formula & space group & functional & max. AM spin splitting [eV] & average altermagnetic (AM) splitting of opposite-spin bands [eV] & energy by which the lowest altermagnetic ordering is favored over its best non-AM competitor [meV per magnetic atom] \\
\hline
FeAlTeO6 & P-421m & r²SCAN & 0.73 & 0.189 & -0.1 \\
Y2Cu2O5 & I41/amd & r2SCAN+U & 0.32 & 0.069 & 8.7 \\